DFT results

With r2SCAN meta-GGA, we obtain for CoAgF4 (Cmmm) (remark: not the ground state) an atomic volume of 14 Å³/atom.

Calculations on a Sn atom occupying an Al lattice site (SnAl) in full-Heusler AlFeCo2 (1 in 8) with r2SCAN meta-GGA yield a substitution energy E_sub of 1.4 eV.

With HSE06 hybrid DFT, we obtain for the (100) surface plane of RuRb2Cl4Br2 (I4/mmm) (10.7 Å film) a largest atomic spin magnetic moment of 1.569 Bohr magnetons.

With HSE06 hybrid DFT, we obtain for AgLi2AsSe3S (Cm) an E_form of -0.6 eV/atom.

Calculations on a Sn atom occupying an Al lattice site (SnAl) in AlPtNb6 (Pm-3) (1 in 4) with OFR2 (remark: doubtful: it includes the strain energy of another functional's geometry) yield a substitution energy E_sub of 0.4 eV.

Calculations on a Pb atom occupying an As lattice site (PbAs) (site 2 of 2) in Nb3TaAs2P2 (C2) (1 in 8) with HSE06 hybrid DFT yield an electronic density of states near the Fermi level (within about 0.4 eV) of 0.227 states/eV per atom.

With MACE-MPA-0 (machine-learned potential), we obtain for the (010) surface plane of RhTiCoSe4 (Cm) (5.2 Å film) a surface energy per unit area of 0.5 J m⁻².

With DFT-LDA, we obtain for BaYB12 (P4/mmm) an electronic density of states near the Fermi level (within about 0.4 eV) of 0.071 states/eV per atom.

Calculations on a neutral Sn vacancy (VSn) in SnAg2RaS4 (I222) (32-atom cell, from the pure elements) with GGA-PBEsol (remark: doubtful) yield a defect formation enthalpy ΔH_f of 5.0 eV.

With SCAN+rVV10, we obtain for the (110) surface plane of MoW8 (I4/mmm) (20.0 Å film) an electronic density of states near the Fermi level (within about 0.2 eV) of 0.538 states/eV per atom.

Calculations on the (010) surface plane of SnKH (P21/m) (13.7 Å film) with sX-LDA yield an electron affinity (EA) of 2.6 eV.

Calculations on a slab cut parallel to the (100) plane of Pd2Pt5Fe5 (about 12 Å thick (on the ordered crystal's own axes), with Ni for the outermost Fe) with HSE06 hybrid DFT yield a magnetization M of 1.4 μ_B/atom.